Calculated properties

r2SCAN run on bare anatase TiO2(001), recoil ejection of O from the surface, kick along the outward normal to the O atom, which has 3 O-Ti bonds to the surface and lies 0.92 Å below the highest atom, 1.28 nm² cell at 0 K finished: mean length of its O-Ti bonds to the surface before the kick = 1.95 Å, atoms-in-molecules (AIM) charge on the kicked O before the impulse = -1.15 e, average QTAIM charge of the Ti atoms directly bonded to it before the impulse = 2.24 e